First-principles data

formula & space group & case & method & result \\
\hline
SrTi2B2O7 & R32 & - & revTPSS & magnetic moment 0.2 μB per atom \\
CaAl$_2$Ga$_2$O$_7$ & P-1 & - & MACE-MPA-0+D3(BJ) (machine-learned potential) & transverse speed of sound in a polycrystal 3.302 km/s; elastic Debye temperature 467.2 K \\
β-Ge$_3$N$_4$ & - & (0001) slab, 4.6 Å thin film & GGA-PBE & electron affinity 5.6 eV \\
BiSbTe$_3$ & P2/m & two-dimensional (2D) nanosheet, 1L & PBE+D3(BJ) & formation energy -0.1 eV per atom \\